Computed values

Q: What does RPBE on r²SCAN+rVV10 geometries give for a short-circuited Mo(110)/wurtzite Al0.67Sc0.33N(0001)/Mo(110) capacitor (10 cation layers thick, ordered alloy with zigzag minority-cation chains, bcc Mo strained to match the film, abrupt interfaces, single domain) (remark: the same calculation in HSE06 missed its lab check)?
A: The electron barrier Φe at the interface with negative bound polarization charge is 0.89 eV, the n-type Schottky barrier with polarisation pointing towards the interface is 1.27 eV, the hole Schottky barrier height with polarization pointing away from the interface is 2.10 eV and the depth of the valence-band maximum below the electrode Fermi level (P toward the interface) is 1.72 eV.

Task: estimate the harmonic transition-state theory on optB88-vdW//rev-vdW-DF2 result for the decomposition of chemisorbed or physisorbed SiHCH2CHCH2 to surface-bound SiCH2CHCH2 and H on Ni/Si-terminated NiSi(111) (remark: the same calculation in rev-vdW-DF2 missed its lab check on barriers; the surface itself rearranges; the saddle is mainly another motion than the bond's breaking).
Answer: log10(kf/s⁻¹) at 200 °C 5.0, log10(kf/s⁻¹) at 300 °C 6.4 and log10(kf/s⁻¹) at 400 °C 7.4